Calculated properties

GGA-PBEsol predicts that YSc2InN4 in Cccm has an energy relative to the I-4m2 order of -9.035 meV/atom and a hole mass (harmonic mean over directions) of 0.356 m_e.
GGA-PBE predicts that NaP$_{2}$BiSe$_{6}$ in P2$_{1}$, #4 (-1% (001) biaxial strain) has a longest distance from Bi to its first shell of neighbours of 3.159 Å and a strain normal to the (001) plane of 0.987 %.
HSE06@PBE gives Cs$_{4}$Au$_{6}$S$_{5}$ in P31m, #157 (at a pressure of 0.5 GPa) a theoretical band gap of 3.12 eV.
SevenNet-0 (machine-learned potential) predicts that Ca$_{2}$ZrTiO$_{6}$ in R3m, #160 has a formation energy of -3.12 eV/atom.